First-principles data

formula & symmetry & case & functional & remark & result \\
\hline
As4S3Te3 & - & sheet, -3% biaxial strain in its plane & PBEsol & doubtful & E$_{vac}$ − E$_{VBM}$ 5.66 eV \\
PtHfSr$_{2}$O$_{6}$ & Fm$\bar{3}$m, #225 & 5 GPa & WC & - & V/N 12.6 Å^3/atom \\
Hf$_{3}$B$_{4}$ & Immm, #71 & 15 GPa & HSE06 & - & electronic DOS in a window of about ±0.2 eV centered on the Fermi energy 0.207 states/eV per atom \\
NaAu3ZrSe2S2 & Cmm2 & - & PET-MAD-S 1.6+D3(BJ) (machine-learned potential) & without LO-TO splitting & ω$_{max}$(Γ) 385 cm-1 \\
Al$_{5}$P$_{2}$Bi$_{3}$ & Imm2, #44 & - & TASK & - & computed electronic band gap 0.72 eV \\
Cd$_{2}$BaK$_{2}$S$_{4}$ & C2/m, #12 & - & r2SCAN & - & V/N 30.2 Å^3/atom \\
CuLi$_{3}$Cl$_{4}$ & R3m, #160 & - & WC & - & minimum optical phonon frequency ω$_{min}$ at the Γ point (imaginary modes negative) 23.71 cm-1 \\
AgCo$_{2}$Hf$_{2}$ & P4/mbm, #127 & - & r2SCAN+rVV10 & - & V/N 15.6 Å^3/atom \\
W$_{5}$Ti$_{4}$ & I4/mmm, #139 & under uniaxial strain of +3.6% in the [100] direction, other dimensions fixed & PET-MAD-S 1.6 (machine-learned potential) & - & E$_{strain}$ 13.32 meV/atom; uniaxial stress (tension positive) 7.380 GPa \\
BaMnOsO6 & P312 & spins up-up-down & HSE06 & doubtful & energy difference ΔE with respect to the FM-initialised solution -121.5 meV per Mn atom \\
Zn$_{4}$SiGe$_{3}$O$_{12}$ & Cm, #8 & +1% isotropic strain within the (010) plane & GW (G₀W₀@PBEsol) & - & computed direct band gap 5.235 eV \\
BaAu2 & P6/mmm & on the lattice of BaGe2 & HSE06 & - & computed electronic band gap 0.00 eV \\
AgSrSb & P$\bar{6}$m2, #187 & - & HSE06 & - & computed direct band gap 0.805 eV \\
Lu$_{2}$Ba$_{3}$O$_{6}$ & I4/mmm, #139 & - & MS0 & - & computed direct band gap 2.973 eV \\
D022 Pt$_{3}$V & - & +1.5% isotropic strain within the (100) plane & PBEsol+DMFT & - & largest paramagnetic-state d-shell local moment at long times 0.675 μB; instantaneous d-shell moment (maximum over sites) 1.989 μB; m*/m$_{band}$ 1.421 \\
Sn$_{3}$GeSi$_{2}$ & C222$_{1}$, #20 & - & PBEsol & doubtful: it relaxed to a cell whose proportions differ from the given one's by over 8% & relative energy vs. I$\bar{4}$m2 ordering -0.577 meV/atom \\